Computed values

formula & symmetry & functional & direct–fundamental bandgap difference ΔE$_{g}$ in HSE06 with SOC [eV] & HSE06 VBM valley splitting [meV] & Rashba character of the spin texture around the conduction band minimum in HSE06 [%] \\
\hline
bismuth scandate & R3c & HSE06 with spin-orbit coupling & 0.06 & 19 & 77 \\